Task: estimate the r2SCAN + T-matrix and Boltzmann transport result for substitutional Mo on the Si site in 4H-SiC (4H polytype, quasicubic silicon site, +2 charge state, defect density 1 × 10²⁰ cm⁻³, without phonon-electron scattering, orientational average) (remark: this method missed its lab check on dopants that give free carriers).
Answer: lattice thermal conductivity κL at 300 K in the mass-only approximation for defect scattering 192 W/m·K